Relaxed structures from a DFT study of the aqueous cleavage of the Si-H bond of SiF3-H by OH⁻ with N(CH3)4⁺; 3 further explicit waters, its parts already together

They can include metastable forms and fragments. Learned potentials proposed many of the starting structures.

The reactants' complex (4 C, 3 F, 20 H, 1 N, 4 O and 1 Si atoms, singlet), relaxed in B3LYP-D4 in a continuum of water:
33
pbc="F F F"
F -1.727 -3.854 -0.429
Si -0.917 -3.297 -1.679
F 0.303 -2.437 -1.13
F -0.25 -4.585 -2.349
H -1.738 -2.606 -2.65
O -2.273 -0.756 -0.541
C 2.513 2.788 0.624
N 1.583 1.631 0.832
C 2.017 0.48 -0.024
C 0.189 2.037 0.457
C 1.61 1.221 2.274
O -0.926 0.261 -2.553
O -4.394 -2.16 -1.176
O -1.118 -1.454 1.711
H -2.709 0.051 -0.232
H 2.181 3.619 1.257
H 2.48 3.075 -0.434
H 3.526 2.475 0.903
H 1.321 -0.352 0.13
H 3.033 0.191 0.27
H 1.999 0.801 -1.072
H -0.476 1.18 0.61
H -0.112 2.876 1.094
H 0.186 2.336 -0.598
H 1.29 2.074 2.884
H 0.925 0.377 2.409
H 2.635 0.929 2.533
H -1.424 -0.143 -1.765
H -0.065 0.517 -2.194
H -3.561 -1.637 -0.919
H -4.39 -2.935 -0.595
H -1.539 -1.194 0.824
H -0.17 -1.508 1.528

The products' complex (4 C, 3 F, 20 H, 1 N, 4 O and 1 Si atoms, singlet), relaxed in B3LYP-D4 in a continuum of water:
33
pbc="F F F"
F -2.143 3.956 0.566
Si -1.84 2.341 0.563
F -3.168 2.098 1.577
F -0.496 2.629 -0.464
H 1.954 0.617 3.234
O -2.569 1.377 -0.598
C 0.601 -0.549 -2.416
N 1.361 -0.835 -1.156
C 0.409 -1.292 -0.093
C 2.059 0.411 -0.699
C 2.374 -1.909 -1.417
O -1.58 -0.785 2.714
O -3.239 -1.182 0.451
O -0.841 1.7 1.748
H -2.043 1.272 -1.404
H 0.092 -1.467 -2.732
H 1.311 -0.22 -3.184
H -0.13 0.24 -2.209
H -0.09 -2.204 -0.44
H -0.326 -0.501 0.08
H 0.977 -1.49 0.823
H 2.606 0.183 0.223
H 1.304 1.183 -0.517
H 2.752 0.729 -1.486
H 2.918 -2.107 -0.485
H 1.848 -2.811 -1.751
H 3.063 -1.557 -2.194
H -2.081 -0.667 3.535
H -2.701 -1.135 1.271
H 1.901 0.503 2.483
H -3.071 -0.317 0.023
H 0.096 1.665 1.505
H -1.307 0.125 2.448

An intermediate (4 C, 3 F, 20 H, 1 N, 4 O and 1 Si atoms, singlet), relaxed in B3LYP-D4 in a continuum of water:
33
pbc="F F F"
F -1.157 -1.142 -3.285
Si -0.233 -2.266 -2.349
F -1.601 -2.649 -1.503
F 0.644 -3.415 -1.42
H 0.07 -3.028 -3.581
O 0.728 -1.047 -1.739
C -2.038 0.438 0.359
N -1.107 0.344 1.531
C -0.594 -1.061 1.651
C 0.047 1.279 1.325
C -1.839 0.72 2.783
O 0.568 1.627 -2.319
O 2.828 -0.717 -0.104
O 2.886 1.925 -0.861
H 1.4 1.831 -1.825
H -2.404 1.469 0.288
H -2.872 -0.255 0.521
H -1.486 0.165 -0.546
H -1.449 -1.731 1.803
H -0.067 -1.317 0.727
H 0.088 -1.108 2.508
H -0.343 2.299 1.238
H 0.718 1.197 2.188
H 0.569 0.991 0.408
H -1.145 0.643 3.628
H -2.202 1.749 2.678
H -2.681 0.03 2.915
H 0.758 1.859 -3.24
H 0.553 -0.126 -2.047
H 3.584 -1.219 -0.443
H 2.068 -0.955 -0.698
H 2.936 0.995 -0.522
H 2.775 2.476 -0.072

An intermediate (4 C, 3 F, 20 H, 1 N, 4 O and 1 Si atoms, singlet), relaxed in B3LYP-D4 in a continuum of water:
33
pbc="F F F"
F -4.274 0.991 -0.43
Si -2.69 1.509 -0.876
F -2.97 0.887 -2.431
F -3.228 3.059 -1.311
H -2.403 1.849 0.558
O -1.016 1.749 -1.349
C 0.801 -1.718 1.611
N 1.475 -0.39 1.438
C 0.593 0.692 1.986
C 2.78 -0.391 2.174
C 1.722 -0.142 -0.02
O -0.804 -1.805 -2.179
O 0.301 0.433 -3.223
O -2.18 -0.427 -0.356
H -0.461 1.988 -0.595
H 1.456 -2.496 1.202
H 0.632 -1.885 2.682
H -0.152 -1.697 1.072
H 1.098 1.655 1.847
H 0.426 0.497 3.052
H -0.357 0.678 1.441
H 2.581 -0.575 3.236
H 3.412 -1.186 1.76
H 3.257 0.586 2.038
H 2.37 -0.939 -0.403
H 0.76 -0.148 -0.541
H 2.208 0.834 -0.13
H -0.102 -2.331 -1.766
H -0.335 -1.062 -2.644
H -0.052 0.692 -4.087
H -0.201 0.984 -2.551
H -1.666 -0.956 -1.036
H -2.984 -0.938 -0.17
